Computed values

When rhombohedral RbK4AgAs2 (space group R-3m) is calculated with HLE16 (remark: doubtful), the orientationally averaged effective hole mass (harmonic average) is 1.595 m0.

We ran DFT-r2SCAN on OsTlBr$_{6}$ (osmium thallium bromide) (space group R-3m) (uniaxial [11-20] strain of +0.75%) and found that its orientationally averaged effective hole mass (harmonic average) is 1.415 m0 and its maximum atom-resolved spin moment is 1.990 μB.

We ran DFT (LDA) on CsAlS$_{2}$ (cesium aluminum sulfide) (space group C2/c) (uniaxial [010] strain of -2.25%) and found that its orientationally averaged effective hole mass (harmonic average) is 1.747 m0, its energy relative to the unstrained structure is 1.227 meV atom⁻¹ and its tension-positive uniaxial stress is -0.546 GPa.

When CaCu$_{2}$Te$_{2}$ (calcium copper telluride) (space group P-3m1) is calculated with DFT-r2SCAN, the orientationally averaged effective hole mass (harmonic average) is 0.266 m0.

We ran r²SCAN+rVV10 on Y$_{2}$ScInN$_{4}$ (yttrium scandium indium nitride) (space group Pmmm) and found that its orientationally averaged effective hole mass (harmonic average) is 0.435 m0.

When Ca3P2 (space group P63/mmc) is calculated with GLLB-SC, the orientationally averaged effective hole mass (harmonic average) is 1.774 m0.

We ran DFT (LDA) on AlSbSe (space group P21/m) and found that its orientationally averaged effective hole mass (harmonic average) is 0.574 m0.

When AlBiO$_{3}$ (aluminum bismuth oxide) (space group P-3m1) is calculated with rSCAN, the orientationally averaged effective hole mass (harmonic average) is 1.372 m0.

We ran DFT-PBEsol on Al$_{6}$N$_{2}$P$_{3}$As (space group Cm) (remark: doubtful: the gap is so narrow that the bands may be inverted) and found that its orientationally averaged effective hole mass (harmonic average) is 0.334 m0.

We ran DFT (LDA) on NaP3O4Br2 (space group Amm2) (remark: doubtful: it relaxed to a cell whose proportions differ from the given one's by over 8%) and found that its orientationally averaged effective hole mass (harmonic average) is 0.782 m0.

When In$_{2}$O$_{3}$ (indium oxide) (space group Pbcn) is calculated with DFT-r2SCAN (remark: doubtful), the orientationally averaged effective hole mass (harmonic average) is 1.997 m0.

We ran DFT-PBEsol on Cs3Rb2CuSbP (space group R3m) and found that its orientationally averaged effective hole mass (harmonic average) is 0.991 m0.